monoclinic Sc2CoRuO6 (scandium cobalt ruthenium oxide) (space group C2/m)
functional: DFT-PBE
formation energy: -2.07 eV per atom

rhombohedral BaHfSe2 (barium hafnium selenide) (space group R3m)
functional: DFT-PBE
remark: doubtful: it includes the strain energy of another functional's geometry
formation energy: -0.96 eV per atom

tetragonal CsBaClBr2 (space group P4/mmm)
functional: DFT-PBE
formation energy: -2.17 eV per atom

GaSb (space group P63/mmc)
functional: PET-OMat-S (machine-learned potential)
formation energy: 0.07 eV per atom
experiment: GaSb (F-43m): formation enthalpy -41.8 kJ/mol (298 K)

rhombohedral BaCr4O8 (barium chromium oxide) (space group R-3)
functional: PBE+U
formation energy: -2.35 eV per atom

monoclinic TiMo2SnS8 (titanium molybdenum tin sulfide) (space group C2/m)
functional: DFT-r2SCAN
formation energy: -0.80 eV per atom

tetragonal CGeSi14 (space group P-4m2)
functional: PET-OMat-S (machine-learned potential)
formation energy: 0.07 eV per atom

Nb7Pt6 (space group R-3m)
functional: revPBE
remark: doubtful: it includes the strain energy of another functional's geometry
formation energy: -0.45 eV per atom

orthorhombic Ta-Zn compound TaZn2 (space group Cmmm)
functional: PET-OMat-S (machine-learned potential)
formation energy: -0.05 eV per atom

hexagonal TaSiC2 (space group P63mc)
functional: PET-OMat-S (machine-learned potential)
formation energy: 0.07 eV per atom

trigonal MgHg2PAs (space group P3m1)
functional: TPSS
formation energy: -0.01 eV per atom

trigonal ordered Hg0.5Cd0.5S0.5Te0.5 (space group P3m1)
functional: PBE+D3(BJ)
remark: doubtful: it includes the strain energy of another functional's geometry
formation energy: -0.30 eV per atom

orthorhombic Li3BiO4 (lithium bismuth oxide) (space group Pmn21)
functional: DFT (LDA)
remark: doubtful: it includes the strain energy of another functional's geometry
formation energy: -1.74 eV per atom

SnVGe2 (space group P-4m2)
functional: vdW-DF-cx
formation energy: 0.57 eV per atom

Cd6Zn2S3Se5 (space group R3m)
functional: DFT-PBE
remark: doubtful: it includes the strain energy of another functional's geometry
formation energy: -0.45 eV per atom

cubic CsKMoF6 (cesium potassium molybdenum fluoride) (space group F-43m)
functional: DFT (LDA)
formation energy: -2.84 eV per atom

trigonal InGaAlP3 (indium gallium aluminum phosphide) (space group P3m1)
functional: DFT-PBE
formation energy: -0.41 eV per atom

trigonal Sr5NiSn3O12 (strontium nickel tin oxide) (space group P31m)
functional: PBE+U
formation energy: -2.56 eV per atom

orthorhombic TiW2TaSi4 (titanium tungsten tantalum silicide) (space group Pmm2)
functional: DFT-PBE
formation energy: -0.22 eV per atom

Mo6AlPt (space group Pm-3)
functional: DFT-PBE
remark: doubtful: it includes the strain energy of another functional's geometry
formation energy: -0.17 eV per atom

rhombohedral Co-Pt-Ni compound CoPtNi2 (space group R-3m)
functional: PET-OMat-S (machine-learned potential)
formation energy: 0.01 eV per atom

trigonal La-Ce-Cu-Sn compound LaCeCu2Sn2 (space group P-3m1)
functional: PBE+D3
remark: doubtful: it includes the strain energy of another functional's geometry
formation energy: -0.48 eV per atom

ScGa2BN4 (space group Pm)
functional: optB88-vdW
remark: doubtful: it includes the strain energy of another functional's geometry
formation energy: -0.98 eV per atom

tetragonal Mn6AgZnN2 (manganese silver zinc nitride) (space group P4/mmm)
functional: DFT (LDA)
formation energy: -0.25 eV per atom